Computed values

At the r2SCAN meta-GGA level, H trapped at a vacancy of N in WN [Pm-3m] (H next to 4 W, including the vacancy's formation, H taken from H2 gas, removed N referred to the pure element) (remark: not checked against measurements) shows a solution energy without ZPE correction of 2.05 eV and a solution energy E_sol including zero-point energy of 2.08 eV.